Computed values

monoclinic potassium hexachloroniobate(IV) (K₂NbCl₆) (space group P2₁/c, monoclinic)
functional: r²SCAN
remark: the magnetic order is undecided
largest atomic moment: 0.63 μB
magnetisation: 0.05 T
lead of parallel spins over the best other order: 0.0 meV per magnetic atom